r²SCAN gives the neutral Ti vacancy (VTi) in orthorhombic CaTi2SnO6 (space group Amm2) (Ti-rich growth conditions) a formation energy of 10.25 eV.

r²SCAN gives a neutral Mg vacancy in Mg14Ag13 (space group Pm-3m) (Mg-rich) a formation energy of 0.41 eV.

r²SCAN gives the neutral N vacancy (VN) in hexagonal Er5Ge3N (space group P63/mcm) (N-rich growth conditions) a formation energy of 3.34 eV.

r2SCAN+rVV10 gives a neutral Cu vacancy in CuCd2AlTe4 (space group I-42m) (Cu-rich) a formation energy of 0.40 eV.

r2SCAN+rVV10 gives the neutral Ag vacancy (VAg) in orthorhombic Ag2AsSe3 (space group Imm2) (Ag-rich growth conditions) a formation energy of 0.68 eV.

r²SCAN predicts that the neutral Ga vacancy (VGa) in monoclinic K3GaSe3 (space group P21/c) (Ga-rich growth conditions) has a formation energy of 3.82 eV.

r²SCAN predicts that a neutral O vacancy in TlAc3O6 (space group Cmc21) (O-rich) has a formation energy of 2.11 eV.

r2SCAN+rVV10 predicts that the neutral Te vacancy (VTe) in rhombohedral AlGeTe (space group R-3m) (Te-rich growth conditions) has a formation energy of 3.17 eV.

r²SCAN gives the neutral O vacancy (VO) in cubic quadruple perovskite LaMn7O12 (O-rich growth conditions) a formation energy of 4.05 eV.

r²SCAN predicts that the neutral O vacancy (VO) in monoclinic Sr2Ru3O8 (space group C2/m) (O-rich growth conditions) has a formation energy of 3.41 eV.

r²SCAN predicts that the neutral Se vacancy (VSe) in orthorhombic InAsSe (space group Pnma) (Se-rich growth conditions) has a formation energy of 1.81 eV.

r²SCAN predicts that the neutral Th vacancy (VTh) in rhombohedral Th3Rh7Be2 (space group R-3m) (Th-rich growth conditions) has a formation energy of 1.15 eV.

r²SCAN gives the neutral Mo vacancy (VMo) in tetragonal Mo5Ge3 (space group I4/mcm) (Mo-rich growth conditions) a formation energy of 0.60 eV.

r²SCAN gives the neutral In vacancy (VIn) in monoclinic In6Se7 (space group P21/m) (In-rich growth conditions) a formation energy of 0.39 eV.

r²SCAN gives the neutral Cu vacancy (VCu) in stannite Cu2ZnSiSe4 (Cu-rich growth conditions) a formation energy of 0.06 eV.

r²SCAN gives the neutral O vacancy (VO) in cubic Pr2Zr2O7 (space group Fd-3m) (O-rich growth conditions) a formation energy of 6.37 eV.

r²SCAN gives a neutral K vacancy in Cs12KAu4 (space group Im-3) (K-rich) a formation energy of 0.06 eV.

r2SCAN+U predicts that the neutral O vacancy (VO) in monoclinic Cu2Mn3O8 (space group C2/m) (O-rich growth conditions) has a formation energy of 2.43 eV.

r²SCAN gives the neutral Ge vacancy (VGe) in hexagonal Zr3GeN2 (space group P63/mmc) (Ge-rich growth conditions) a formation energy of 1.84 eV.

r²SCAN gives the neutral In vacancy (VIn) in cubic Sc4In3Al (space group Im-3m) (In-rich growth conditions) a formation energy of 1.24 eV.

r²SCAN predicts that the neutral O vacancy (VO) in tetragonal LiRu2O6 (space group P42/mnm) (O-rich growth conditions) has a formation energy of 1.32 eV.

HSE06 predicts that the neutral O vacancy (VO) in LiNbO3-type ZnSnO3 (space group R3c) (O-rich growth conditions) has a formation energy of 4.14 eV.

r2SCAN+rVV10 gives the neutral Pd vacancy (VPd) in orthorhombic Cs2Pd3S4 (space group Fmmm) (Pd-rich growth conditions) a formation energy of 2.65 eV.

r²SCAN gives the neutral O vacancy (VO) in rhombohedral LuBiO3 (space group R3c) (O-rich growth conditions) a formation energy of 4.73 eV.

r²SCAN predicts that the neutral Ni vacancy (VNi) in monoclinic NiFeS4 (space group P21/c) (Ni-rich growth conditions) has a formation energy of 1.98 eV.

r2SCAN+rVV10 predicts that the neutral Se vacancy (VSe) in monoclinic CuPt2Se4 (space group P2/m) (Se-rich growth conditions) has a formation energy of 1.77 eV.

r²SCAN predicts that the neutral O vacancy (VO) in zinc-blende CoO (O-rich growth conditions) has a formation energy of 3.98 eV.

r²SCAN predicts that a neutral O vacancy in TiSn4O10 (space group P-1) (O-rich) has a formation energy of 4.37 eV.

r²SCAN predicts that a neutral Mg vacancy in Mg2Ag5Al (space group P4/mmm) (Mg-rich) has a formation energy of 0.79 eV.

r²SCAN predicts that a neutral Zn vacancy in Ca4Ag3Zn (space group Pmm2) (Zn-rich) has a formation energy of 0.69 eV.

r²SCAN predicts that the neutral N vacancy (VN) in orthorhombic LiTi2N3 (space group Immm) (N-rich growth conditions) has a formation energy of 1.94 eV.

r2SCAN+U predicts that the neutral Cr vacancy (VCr) in trirutile Cr2TeO6 (Cr-rich growth conditions) has a formation energy of 9.23 eV.